Calculated properties

Crystal & Case & Functional & Remark & Computed mean energy of the Sb s level in the gap (above the valence band edge) [eV] & Computed bottom of the Sb s level in the gap (above the valence band edge) [eV] & Computed top of the Sb s level in the gap (above the valence band edge) [eV] & Filling of the Sb s level in the gap [%] & Share on Sb of the Sb s level in the gap [%] \\
\hline
R3m phase of InGaZnO4 with antimony impurities occupying 4% of the gallium lattice sites (4.9×10²⁰ per cm³) & crystalline, Ga and Zn in distinct layers, ordered neutral dopants, lattice constants fixed at pristine r2SCAN values, SOC neglected & TASK on r2SCAN geometries & not checked against measurements & 1.97 & 1.83 & 2.00 & 100 & 32 \\
C2/m β-Ga2O3 with 1.67% Sb substitution on the Ga sublattice (6.3×10²⁰ dopants/cm³) & neutral impurity under periodic boundary conditions, site surrounded by 6 O, site-symmetry group m (C_s), cell held at the undoped r2SCAN lattice, without spin-orbit coupling & LAK on r2SCAN geometries & not checked against measurements; another form is close in energy, and other methods may prefer it & 2.40 & 2.29 & 2.42 & 100 & 35 \\
InGaZnO4 (R3m) with Sb on 25% of the Zn sites (3.1×10²¹ cm⁻³) & crystal with Ga and Zn in separate layers, periodic array of neutral dopants, at the undoped r2SCAN lattice, site symmetry m, no spin-orbit coupling & TASK on r2SCAN geometries & not checked against measurements; its carriers are neither clearly free nor bound; the valence band edge is ill-defined & 1.31 & 0.650 & 1.58 & 100 & 31 \\
InGaZnO4 (R3m) with Sb on 11.1% of the In sites (1.4×10²¹ cm⁻³) & crystal with Ga and Zn in separate layers, periodic array of neutral dopants, at the undoped r2SCAN lattice, no spin-orbit coupling & r2SCAN meta-GGA & not checked against measurements & 1.55 & 1.35 & 1.63 & 100 & 31 \\
R3m phase of InGaZnO4 with antimony impurities occupying 6.25% of the gallium lattice sites (7.7×10²⁰ per cm³) & crystalline, Ga and Zn in distinct layers, ordered neutral dopants, lattice constants fixed at pristine r2SCAN values, SOC neglected & r2SCAN meta-GGA & not checked against measurements & 1.59 & 1.50 & 1.65 & 100 & 29 \\
β-Ga2O3 (C2/m) with Sb on 2.5% of the Ga sites (9.5×10²⁰ cm⁻³) & periodic array of neutral dopants, site beside 6 O, at the undoped r2SCAN lattice, site symmetry m, no spin-orbit coupling & HSE06 on r2SCAN geometries & not checked against measurements & 2.67 & 2.64 & 2.69 & 100 & 36 \\